First-principles data

We ran DFT-r2SCAN on a (110) film of Ru2CoCuAl4 (about 8 Å thick, with Ni for the outermost Al) and found that its net magnetization is 0.52 μB per atom.
We ran DFT-r2SCAN on the (100) surface of GaAl4As4Sb (I-4m2) (8.2 Å film) and found that its E_vac − E_CBM is 4.09 eV.
When the Rh_Ge defect in cristobalite-like GeSe2 (I-42d) (sublattice concentration 1/10) is calculated with EV93, the net μ_spin per cell is 0.997 μ_B and the largest local spin magnetic moment μ_spin is 0.417 μ_B.
When the V_La[0] defect in LaY2AlC (P4/mmm) (periodic cell with 40 atoms) is calculated with HSE12s, the electronic density of states near the Fermi level (within about 0.4 eV) is 0.539 states/eV per atom.
When SbScO3 (R3m) is calculated with DFT-PBEsol, the average volume per atom is 14.5 A^3/atom.
When InGa2BNP3 (P1) is calculated with PBEsol+D3(BJ) (remark: doubtful: it includes the strain energy of another functional's geometry), the E_form is -0.19 eV atom⁻¹.
We ran DFT-r2SCAN on the (100) surface of PdAu2In (I-4m2) (4.1 Å film) and found that its electronic density of states near the Fermi level (within about 0.2 eV) is 0.461 states/eV per atom.
When the (110) surface of Sc8Hf2Zr (P-1) (thickness t = 8.6 Å) is calculated with HISS, the E_vac − EF is 3.06 eV.
We ran r²SCAN+D3(BJ) on the V_Se[0] defect (site 2 of 2) in AsSeS (P1) (periodic cell with 36 atoms) and found that its calculated largest eigenvalue gap in the neighborhood of the Fermi level is 1.392 eV and its calculated energy separation between the highest filled and lowest empty states is 1.392 eV.
When the (110) surface of La3Zn2Al (P4/mmm) (thickness t = 13.0 Å) is calculated with HISS+SOC, the calculated E_gap is 0.00 eV.
We ran DFT-PBEsol on MnRh2Sb (I4/mmm) and found that its net magnetization is 1.04 μB per atom.
When the (001) surface of Ag2S (P2_12_12_1) (thickness t = 10.6 Å) is calculated with DFT-r2SCAN, the valence band maximum below the vacuum level is 5.54 eV.
When the Li_Mg defect in SrCa3Mg (Pm-3m) (sublattice concentration 1/6) is calculated with DFT-HSE06, the electronic density of states near the Fermi level (within about 0.4 eV) is 0.844 states/eV per atom.
We ran r²SCAN+rVV10 on the (110) surface of Ag3CuAl3 (I4mm) (8.4 Å film) and found that its electronic density of states near the Fermi level (within about 0.2 eV) is 0.268 states/eV per atom.
We ran r²SCAN+SOC on Mg3LaRh8 (Cm) and found that its electronic density of states near the Fermi level (within about 0.4 eV) is 0.846 states/eV per atom.
We ran DFT-r2SCAN on Fe substituting for Si in Cu2HgSiS2Se2 (Fmm2) (1 in 4) and found that its substitution energy E_sub is 0.77 eV.